{"formula": "reduced-density amorphous InGaZnO4 (ρ = 4.75 g cm⁻³)", "case": "In atom (with a share of the trapped electrons; neighbours O at 2.12, 2.15, 2.18 and 2.32 Å; nearest metal Ga at 2.81 Å; 1.89 Å from the defect) at an O vacancy (charge 0; the missing O was bonded to 1 In and 2 Ga; nearest metals Ga at 1.5 Å, In at 1.9 Å, Ga at 2.7 Å, Zn at 3.2 Å and Zn at 3.3 Å)", "xc": "HSE06 ΔSCF on r2SCAN geometries", "remark": "not checked against measurements; a learned potential made the glass", "core-level In 3d binding-energy shift (relative to its element's mean in the defect-free film) [eV]": -0.28}